DFT results

[r²SCAN] Sc₃SiN (100) surface in P4/mbm, film 9.1 angstroms in thickness: surface energy = 1.5 J/m^2